Computed values

| compound | space group | system | functional | remark | result |
|---|---|---|---|---|---|
| TiSi2 | Fddd | randomly placed Si atoms on Ti sites, 2.9 per 100 lattice sites, or 9% of the Ti sites | GGA-PBEsol | - | shortest distance from Ti to the nearest Ti 3.11 Å; shortest distance from Ti to the nearest Si 2.47 Å; shortest distance from Si to the nearest Si 2.36 Å |
| wurtzite zinc oxide | #186 | defect pair of a substitutional Cu impurity at the Zn site and a Zn vacancy (CuZn–VZn), charge -2, spin 1/2, about Cs symmetry, nucleus: Zn with 4 O at 1.95 to 1.98 Å, 3.23 Å from the atom with the most spin, mean of 2 alike | DD-PBE0 on HSE06 geometries | - | quadrupole coupling eQVzz/h of ⁶⁷Zn 4.20 MHz; net spin on the atom (in its Voronoi cell) -0.001 electrons |
| Y adatom on suspended graphene with a V4 vacancy (a C atom plus its three nearest neighbours) | - | - | r2SCAN+rVV10 | this method missed its lab check | binding energy (at its deepest site, against the free atom, positive if bound) 5.93 eV; energy relative to the free atom (at the transition state for passing through) -4.89 eV; energy relative to bulk Y (at its deepest site) -1.59 eV; energy relative to bulk Y (at the transition state for passing through) -0.55 eV; energy relative to an adatom on the pristine sheet (at its deepest site) -4.18 eV; energy relative to an adatom on the pristine sheet (at the transition state for passing through) -3.14 eV |
| bixbyite indium oxide | - | substitutional Sr impurity at the In site (SrIn), S6-symmetric In site, charge -1, no free-carrier scattering, 1e20 defects/cm³, 300 K, relaxation-time approximation | HSE06 (partly with r2SCAN force constants) + T-matrix and Boltzmann transport | the same calculation in r2SCAN missed its lab check on dopants that give free carriers; the defect's scattering is probably a little low | phonon frequency (below which 50% of the heat is carried) 1.5 THz; phonon mean free path (below which 50% of the heat is carried) 120 nm |
| amorphous Si3N4 with surface densities of 4.3 NH2 and 4.3 NH per nm² | - | tetrakis(ethylmethylamido)hafnium adsorbed, 2.33 nm² cell | transition-state theory on r2SCAN+rVV10 | not checked against measurements; one patch of a glass that a learned potential made; the slab has a lower form | Arrhenius activation energy of molecular desorption (250 °C) 1.14 eV; log10 of the prefactor of molecular desorption in s⁻¹ (250 °C) 21.3; log10 of the rate constant of molecular desorption in s⁻¹ (150 °C) 7.7; log10 of the rate constant of molecular desorption in s⁻¹ (250 °C) 10.4; log10 of the rate constant of molecular desorption in s⁻¹ (350 °C) 12.1 |
| hydroxylated α-Al2O3 (0001) facet with bridge-bonded OH at a surface concentration of 15.3/nm² | - | surface O atom (bonded to H and 2 Al, and to Al of the adsorbate; donating an H bond to O; 0.2 Å above the adsorbate-free surface's top heavy atom) beside the adsorbed product of the step O-SiMe3* + Al2Me6 → O-Al2Me5* + SiMe4 (earlier: SiMe3(NMe2) binds at O-H and loses NMe2 as HNMe2), coverage 0.73 per nm² | r2SCAN ΔSCF on r2SCAN+rVV10 geometries | its lab check passed, but had no case like this; the product may have lower forms | core-level O 1s binding energy (from the vacuum level of the adsorbate-free surface, calibrated to one measured line) 536.20 eV; core-level O 1s binding-energy shift (relative to the substrate's own line) 1.96 eV; initial-state part of the O 1s shift (relative to the substrate's own line) 1.48 eV; final-state (screening) part of the O 1s shift (relative to the substrate's own line) 0.48 eV |
| Sr-site-substituted SrHfO3 in the perovskite structure (6 Ca per 8 f.u.) | - | one quasi-random cell, stress-free, space group P21/m, pseudocubic axes a ≤ b ≤ c, single domain at 0 K and fixed strain | r2SCAN+rVV10 with PBEsol's Born charges and ε∞ | this method missed its lab check | mean static permittivity 27.2; static permittivity along a 32.8; static permittivity along b 25.9; static permittivity along c 22.9 |
| aqueous oxidation of the Si-H bond of Si(OSiH3)3-H (a cluster model of silicon's native oxide) by H2O2 with H3O⁺ | - | 3 further explicit waters, etchant at 1 mol/L, its parts already together, multistep oxidation | ωB97M-V/SMD//B3LYP-D4 | this method missed its lab check | gas-phase electronic part of the Gibbs energy barrier at 25 °C 57.3 kJ/mol; continuum solvation part of the Gibbs energy barrier at 25 °C 16.3 kJ/mol; zero-point part of the Gibbs energy barrier at 25 °C -4.9 kJ/mol; thermal enthalpy part of the Gibbs energy barrier at 25 °C 0.3 kJ/mol; entropic (-TΔS) part of the Gibbs energy barrier at 25 °C 53.7 kJ/mol |
| polar orthorhombic (Pca21) Hf0.5Zr0.5O2 with In on 3.12% of the cation sites and Ta on 3.12% of the cation sites | - | stress-free, one quasi-random Hf15Zr15InTaO64 cell, uniform polarization reversal with the polar and spacer layers swapping roles | HSE06 on r2SCAN+rVV10 geometries | not checked against measurements; may be too low, as this method's own top may lie elsewhere; another path to the same state is lower | switching barrier 40.0 meV per formula unit |
| molybdenum diarsenide | #12 | r2SCAN structure, axes b < c < a | r²SCAN | - | mean Fermi velocity 4.29 ×10⁵ m/s |
| Si-alloyed polar Pca2₁ HfO2 with Si on 6.25% of cation sites | - | (111) film at -1% biaxial strain, one quasi-random Hf30Si2O64 cell, uniform polarization reversal with oxygen crossing the cation planes, through Pbcm | r2SCAN+rVV10 | - | volume per cation site (at the transition state) 32.12 Å³; calculated band gap (at the transition state) 4.68 eV |
| clean (111) facet of Cu2O | - | ordered monolayer of the alcohol C18H38O (R-OH → RO* + H*, R = octadecyl, H* on a surface anion), 4.84 molecules per nm², 3 per cell | rev-vdW-DF2 | this kind of calculation missed its lab check; such tilts were far too large; a non-stoichiometric surface may be more stable; not every molecule is bonded to the surface; protons moved, so the layer isn't quite the equation's product; includes a rearrangement of the surface | mean tilt of the tails from the surface normal 33 degrees |